Computed values

Q: What does DD-PBE0 on HSE06 geometries give for a substitutional Ca impurity at the Al site (CaAl) in sapphire (Al2O3) (charge 0, spin 1/2, about C1 symmetry, nucleus: Al with 6 O at 1.84 to 2.00 Å, 1.87 Å from the atom with the most spin) (remark: the sign means little, as η is near 1)?
A: The ²⁷Al C_Q is -2.29 MHz.